| Formula | Case | Theory | Remark | Area-normalised count of contacts from film oxygen to electrode titanium [per nm²] | Length of the shortest contact between oxygen in the film and titanium in the electrode [angstrom] | avg. contact length, film O to electrode Ti [angstrom] | Area-normalised count of contacts from film zirconium to electrode titanium [per nm²] | Length of the shortest contact between zirconium in the film and titanium in the electrode [angstrom] | avg. contact length, film Zr to electrode Ti [angstrom] |
|---|---|---|---|---|---|---|---|---|---|
| shorted metal-ferroelectric-metal structure of Pca2_1 Hf₀.₅Zr₀.₅O₂(001) with Ti-terminated TiN(111) as top and bottom electrodes | 8 cation planes thick, ordered alloy, rock-salt TiN strained to fit the film, abrupt single-domain model, polarization counted from cubic fluorite, with W in place of the metal of the electrode's first plane at its top interface, polarized toward the top interface, at the interface that the polarization points away from | r²SCAN+rVV10 | not checked against measurements | 22.7 | 2.08 | 2.15 | 13.9 | 2.93 | 3.49 |